First-principles data

tetragonal Mg2PdZn5 (space group I4/mmm) by DFT (r2SCAN) → unit-cell parameter a 5.494 Å, c-axis lattice parameter 8.067 Å
trigonal Mg3Pt2PdGa3 (space group P31m), neutral Pt vacancy, cell size N_atoms = 27 by DFT-PBEsol → N(E) within ~0.4 eV of EF 0.340 states/eV per atom
LaYO2Te (space group I4mm) by DFT-PBEsol → incompressibility 79 GPa
(101) tetragonal Ba3Mg2 surface (space group P4/mmm), thickness t = 16.8 Å by hybrid DFT (HSE06) → calculated band-gap energy 0.00 eV
trigonal Ta5Nb5C2N3 (space group P3m1), W replacing Ta (site 1 of 5), W doping level: 20% by rMGGAC → N(E) within ~0.4 eV of EF 0.389 states/eV per atom
monoclinic Ca2Rh2Fe2AsP3 (space group C2) by DFT (LDA) (remark: doubtful: it includes the strain energy of another functional's geometry) → CaRhFeP2–CaRhFeAs2 mixing energy (I-4m2 endmembers as reference) 3.863 meV/atom
(001) tetragonal Mn2Ge surface (space group I4/mmm), thickness t = 18.4 Å by PET-OMat-S (machine-learned potential) → surface energy σ 0.80 J m⁻²
monoclinic ZrAl8B18 (space group C2/c), middle one of the dopant pairs by DFT (r2SCAN) → shortest Zr–Zr distance 4.549 Å
zincblende magnesium telluride, Hf replacing Mg, sublattice concentration 1/16 by r²SCAN+D3(BJ)-ATM → net spin magnetization integrated over the cell 2 μB, largest atomic spin magnetic moment 1.134 μB
(11-20) hexagonal Sr2Zn2GeSn surface (space group P-6m2), thickness t = 6.7 Å by MACE-MPA-0 (machine-learned potential) → surface energy σ 0.77 J m⁻²
orthorhombic La2GaSi3 (space group Fmmm), K replacing La (next to 4 Ga and 8 Si), K doping level: 12.5% by hybrid DFT (HSE06) → N(E) within ~0.4 eV of EF 0.419 states/eV per atom
hexagonal Nb4C2SiGe (space group P-6m2) by DFT (r2SCAN) → N(E) within ~0.4 eV of EF 0.365 states/eV per atom
In4NPAs2 (space group Pm), Cd substituting for In (site 1 of 4), 1 in 16 by DFT (LDA) (remark: doubtful: it includes the strain energy of another functional's geometry) → substitution energy 0.86 eV
tetragonal ScPd4As2 (space group P42/mnm) by DFT-PBEsol → formation energy from the elements -0.64 eV per atom
tetragonal Bi2O2Se (bismuth oxyselenide) (space group I4/mmm) by AM05 → calculated width of the largest electronic gap close to EF 0.435 eV, calculated E_LUMO − E_HOMO 0.435 eV
(010) monoclinic AuAg3 surface (space group C2/m), thickness t = 7.2 Å by hybrid DFT (HSE06) → N(E) within ~0.2 eV of EF 0.232 states/eV per atom
(110) cubic Sr2Ir surface (space group Fm-3m), thickness t = 12.6 Å by rev-vdW-DF2 → N(E) within ~0.2 eV of EF 0.916 states/eV per atom
triclinic Sn2Ge5 (space group P-1), P replacing Ge (site 2 of 5), sublattice concentration 1/20 by optB86b-vdW → N(E) within ~0.4 eV of EF 0.159 states/eV per atom
monoclinic Y4PdNi (space group C2/c) by DFT (r2SCAN) → N(E) within ~0.4 eV of EF 1.104 states/eV per atom
(010) orthorhombic HfZr4CN4 surface (space group Imm2), thickness t = 4.6 Å by DFT (r2SCAN) (remark: doubtful) → N(E) within ~0.2 eV of EF 0.421 states/eV per atom
(111) cubic CuSn2 surface (space group Fm-3m), thickness t = 11.1 Å by DFT (r2SCAN) (remark: doubtful) → N(E) within ~0.2 eV of EF 0.485 states/eV per atom
hexagonal Y3Ir2NiAl3 (space group P-62m) by hybrid DFT (HSE06) → calculated band-gap energy 0.00 eV
tetragonal GaAl2AsSb2 (space group I-4m2) by DFT-PBEsol → lowest ω_opt(Γ) (< 0 if imaginary) 54.74 1/cm
(110) tetragonal Mg4Ag5Zn surface (space group P4/mmm), thickness t = 4.6 Å by vdW-DF-cx → N(E) within ~0.2 eV of EF 0.447 states/eV per atom
monoclinic ZrPt2S6 (space group C2/m) by vdW-DF3-opt2 (remark: doubtful: it includes the strain energy of another functional's geometry) → formation energy from the elements -0.86 eV per atom
rhombohedral Mn5Al8, Si replacing Mn (next to 6 Al and 6 Mn), sublattice concentration 1/10 by DFT-PBEsol (remark: doubtful) → substitution energy 0.27 eV
tetragonal Rb2PoBr6 (space group I4/m), neutral Po vacancy, cell size N_atoms = 36 by CAM-B3LYP (remark: doubtful) → calculated width of the largest electronic gap close to EF 2.394 eV
La2AuGe, (110)-oriented slab, thickness ≈ 10 Å, indices referred to the ordered cell by hybrid DFT (HSE06) → N(E) within ~0.2 eV of EF 0.618 states/eV per atom
Pb8S3SeTe4 (space group R-3m), neutral Se-on-Pb antisite (next to 3 S and 3 Te), 32-atom cell, from the pure elements by DFT (LDA) (remark: doubtful: it includes the strain energy of another functional's geometry) → formation energy 1.96 eV
tetragonal Sr2ScPt4Zn3 (space group P-4m2), neutral Sc vacancy, cell size N_atoms = 40 by DFT-PBEsol → N(E) within ~0.4 eV of EF 0.390 states/eV per atom
tetragonal In3Al2AsSb4 (space group I-4m2) by r²SCAN+D3(BJ)-ATM → direction-averaged hole mass mh (harmonic mean) 0.100 m_e
orthorhombic Ba2Lu2CuAgS6 (space group Amm2) by PET-MAD-S 1.6+D3(BJ) (machine-learned potential) → incompressibility 61 GPa